Calculated properties

AlPbZnZr [Pmmm] by r²SCAN → bulk modulus B 89 GPa